DFT results

tetragonal TiNi4Al5 (P4/mmm, no. 123), +1% biaxial strain parallel to (001); HSE12; N(E) within ~0.2 eV of EF 0.242 states/eV per atom
orthorhombic RePd5 (Cmmm, no. 65), +1.2% biaxial strain parallel to (001); r²SCAN+SOC; N(E) within ~0.2 eV of EF 0.844 states/eV per atom; strain energy 3.434 meV per atom; average in-plane stress (tensile positive) 3.028 GPa